r2SCAN+rVV10 predicts that InSn2Bi [Pmmn, orthorhombic] has a total magnetic moment per atom of 0.00 μB/atom. r2SCAN+U gives Rb7Na4CaCe4F24 [P1, triclinic] (remark: the magnetic order is undecided) a total magnetic moment per atom of 0.12 μB/atom.